First-principles data

Formula	Space group	Functional	Result	expt.
La₂Pt₉B₆	R3̄m, #166	PBE	crystal density 13.53 g/cm³; cohesive energy of the solid 6.16 eV atom⁻¹; D(EF) 0.33 per eV per atom	-
Sc₂Ni₂In	P4/mbm, #127	r2SCAN	crystal density 6.34 g/cm³; signed distance to the hull of all other phases (positive above) 14 meV/atom; cohesive energy of the solid 4.48 eV atom⁻¹; D(EF) 0.52 per eV per atom	-
Ag₂AuSbS₃	Cc, #9	r2SCAN+rVV10	crystal density 6.70 g/cm³; signed distance to the hull of all other phases (positive above) 7 meV/atom; cohesive energy of the solid 3.35 eV atom⁻¹	-
Cs2AgScF6	Fm-3m	r2SCAN	crystal density 4.90 g/cm³; signed distance to the hull of all other phases (positive above) -21 meV/atom; cohesive energy of the solid 4.57 eV atom⁻¹	-
KVN2	I-42d	r2SCAN	crystal density 3.08 g/cm³; signed distance to the hull of all other phases (positive above) -204 meV/atom; cohesive energy of the solid 4.72 eV atom⁻¹	-
W₂Os₅AlB₂	P4/mbm, #127	PBE	crystal density 17.70 g/cm³; signed distance to the hull of all other phases (positive above) 11 meV/atom; cohesive energy of the solid 7.70 eV atom⁻¹; D(EF) 0.27 per eV per atom	-
KTaSiS₅	P1̄, #2	r2SCAN+rVV10	crystal density 3.04 g/cm³; signed distance to the hull of all other phases (positive above) 73 meV/atom; cohesive energy of the solid 4.74 eV atom⁻¹	-
Dy₄MgBi₅	P3̄m1, #164	r2SCAN	crystal density 9.27 g/cm³; signed distance to the hull of all other phases (positive above) 46 meV/atom; D(EF) 0.27 per eV per atom	-
Sc4B3C4	Cmmm	r2SCAN	crystal density 3.48 g/cm³; signed distance to the hull of all other phases (positive above) 18 meV/atom; cohesive energy of the solid 6.60 eV atom⁻¹; D(EF) 0.25 per eV per atom	-
LuPt₃B₂	P6/mmm, #191	PBE	crystal density 15.37 g/cm³; signed distance to the hull of all other phases (positive above) 229 meV/atom; cohesive energy of the solid 6.06 eV atom⁻¹; D(EF) 0.61 per eV per atom	-
LiPbAlF₆	P6₃22, #182	r2SCAN	crystal density 5.05 g/cm³; signed distance to the hull of all other phases (positive above) 3 meV/atom; cohesive energy of the solid 4.77 eV atom⁻¹	-
Zr₄C₃S	P6₃/mmc, #194	PBE	crystal density 6.28 g/cm³; signed distance to the hull of all other phases (positive above) 8 meV/atom; cohesive energy of the solid 7.54 eV atom⁻¹; D(EF) 0.24 per eV per atom	-
LiSb(BO₃)₂	R3̄, #148	PBEsol	crystal density 4.25 g/cm³	-
Ca₂Ir₃Al	R3̄m, #166	r2SCAN	crystal density 10.65 g/cm³; D(EF) 0.619 per eV per atom	-
RbBiClF₆	Cm, #8	r2SCAN	crystal density 3.55 g/cm³; signed distance to the hull of all other phases (positive above) 26 meV/atom; cohesive energy of the solid 3.19 eV atom⁻¹	-
Eu2(SO4)F2	C2	r2SCAN	crystal density 5.46 g/cm³; signed distance to the hull of all other phases (positive above) 111 meV/atom; cohesive energy of the solid 5.14 eV atom⁻¹	-
KSbKr₂F₆	Fm3̄m, #225	r2SCAN	crystal density 3.55 g/cm³; signed distance to the hull of all other phases (positive above) 22 meV/atom; cohesive energy of the solid 3.07 eV atom⁻¹	-
Cu2CrCl5	Cm	PBE	crystal density 3.40 g/cm³; signed distance to the hull of all other phases (positive above) 42 meV/atom; cohesive energy of the solid 3.07 eV atom⁻¹	-
Li4Ta2S7	Cm	r2SCAN	crystal density 4.13 g/cm³; signed distance to the hull of all other phases (positive above) 35 meV/atom; cohesive energy of the solid 4.56 eV atom⁻¹; D(EF) 0.15 per eV per atom	-
Na4TlI5	I4/m	r2SCAN+rVV10	crystal density 4.42 g/cm³; signed distance to the hull of all other phases (positive above) 20 meV/atom; cohesive energy of the solid 2.72 eV atom⁻¹	-
Cs₃Cd₂F₇	I4/mmm, #139	r2SCAN+rVV10	crystal density 5.41 g/cm³; signed distance to the hull of all other phases (positive above) 0 meV/atom; cohesive energy of the solid 3.74 eV atom⁻¹	-
GaTa4Se8	F-43m	r2SCAN	crystal density 8.32 g/cm³; signed distance to the hull of all other phases (positive above) 2 meV/atom; cohesive energy of the solid 5.10 eV atom⁻¹; D(EF) 0.56 per eV per atom	-
ZrCo₅	F4̄3m, #216	PBE	crystal density 8.43 g/cm³; signed distance to the hull of all other phases (positive above) 38 meV/atom; cohesive energy of the solid 5.37 eV atom⁻¹; D(EF) 0.95 per eV per atom	-
Mn₃Co₂Si₃	P6₃/mcm, #193	r2SCAN+rVV10	crystal density 6.47 g/cm³; signed distance to the hull of all other phases (positive above) 56 meV/atom; cohesive energy of the solid 4.75 eV atom⁻¹; D(EF) 0.36 per eV per atom	-
ordered Rb₀.₅Na₁.₅O	P4/nmm, #129	r2SCAN	crystal density 3.27 g/cm³; signed distance to the hull of all other phases (positive above) 5 meV/atom; cohesive energy of the solid 2.89 eV atom⁻¹	-
loellingite FeAs₂	-	PBE	crystal density 7.45 g/cm³; signed distance to the hull of all other phases (positive above) -92 meV/atom; cohesive energy of the solid 3.88 eV atom⁻¹	density 7.477 g/cm³ (loellingite, X-ray density)
Co₂OCl₂	Fddd, #70	r2SCAN+U	crystal density 4.13 g/cm³; signed distance to the hull of all other phases (positive above) 93 meV/atom	-
PdGeS	P2₁3, #198	r2SCAN+rVV10	crystal density 6.84 g/cm³; signed distance to the hull of all other phases (positive above) 23 meV/atom; cohesive energy of the solid 4.35 eV atom⁻¹	-
KAg₃Se₂	C2/m, #12	r2SCAN+rVV10	crystal density 6.21 g/cm³; signed distance to the hull of all other phases (positive above) 12 meV/atom; cohesive energy of the solid 3.12 eV atom⁻¹	-
NaBa2Sn2As4	C2/m	r2SCAN	crystal density 4.93 g/cm³; cohesive energy of the solid 3.28 eV atom⁻¹; D(EF) 0.313 per eV per atom	-
LaAuCdAs₂	P2/m, #10	r2SCAN+rVV10	crystal density 8.36 g/cm³; cohesive energy of the solid 3.91 eV atom⁻¹; D(EF) 0.01 per eV per atom	-
Li3VO4	Cmcm	r2SCAN	crystal density 2.59 g/cm³; signed distance to the hull of all other phases (positive above) 12 meV/atom; cohesive energy of the solid 5.14 eV atom⁻¹	-